compound & symmetry & case & method & result \\
\hline
I-42d AgInS2(101) on I-42d MgGeP2(101) & - & - & r2SCAN+rVV10 & interfacial separation energy per unit area 1.04 J m-2; interface dipole 0.84 eV \\
BiRbCsF6 & P-31c & - & r2SCAN meta-GGA & Bi–F nearest-neighbor distance 2.14 Å; Rb–F nearest-neighbor distance 2.83 Å; Cs–F nearest-neighbor distance 3.01 Å \\
YPd2Au4 & I4/mmm & - & r2SCAN meta-GGA & gold electric field gradient (V_zz) 20.3 ×10²¹ V/m²; asymmetry parameter of the electric field gradient at Au 0.76; Au NQCC (absolute value) 268 MHz; highest zero-field quadrupole resonance frequency of the Au nuclei 146 MHz \\
D019 Ir3Mo & - & - & r2SCAN meta-GGA & iridium electric field gradient (V_zz) -3.81 ×10²¹ V/m²; asymmetry parameter of the electric field gradient at Ir 0.36 \\
SnGe7Te8 & R3m & In_Sn & r2SCAN+rVV10 with HSE06 band edges & (0/-) acceptor level above the valence band 0.00 eV; (0/-) acceptor level below the conduction band 0.55 eV \\
Ag2Au & I4/mmm & 197Au Mössbauer spectrum & r2SCAN meta-GGA & electric quadrupole splitting at the gold nucleus 0.54 mm/s; gold electric field gradient (V_zz) 5.06 ×10²¹ V/m²; asymmetry parameter of the electric field gradient at Au 0.00 \\
Ca2Ru3Ir2B4 & Fmmm & 193Ir Mössbauer spectrum & r2SCAN meta-GGA & electric quadrupole splitting at the iridium nucleus 3.62 mm/s; iridium electric field gradient (V_zz) 23.1 ×10²¹ V/m²; asymmetry parameter of the electric field gradient at Ir 0.31 \\
Zn2AuBa6N & P21/c & - & r2SCAN meta-GGA & gold electric field gradient (V_zz) 3.44 ×10²¹ V/m²; asymmetry parameter of the electric field gradient at Au 0.37; Au NQCC (absolute value) 45.5 MHz; highest zero-field quadrupole resonance frequency of the Au nuclei 23.3 MHz; zinc electric field gradient (V_zz) 1.14 ×10²¹ V/m²; asymmetry parameter of the electric field gradient at Zn 0.68 \\